Calculated properties

With a hydrogen-like model (on r²SCAN's band mass), we obtain for an interstitial lithium atom in monoclinic PdSe2 (remark: a hydrogen-like estimate) a donor CTL below the CB minimum of 0.01 eV and a depth of the defect's deepest level from the nearer band edge of 0.01 eV.

With r²SCAN, we obtain for SrMg3Zn12S16 [I-43m] a volume per atom of 21 A^3/atom.

Calculations on interstitial Al in Al5Ge [Cmmm] with r²SCAN (remark: with one Ge atom pushed out of its site) yield a voltage on addition of one Al atom of -0.42 V and a V(host + one Al atom) − V(host) of 34.0 Å³.

Calculations on germanium on the antimony site in SbS2 [C2/m] with r²SCAN+rVV10, against HSE06's band edges yield a donor CTL below the CB minimum of 1.47 eV, an E_A − E_V of 0.25 eV and a depth of the defect's deepest level from the nearer band edge of 0.25 eV.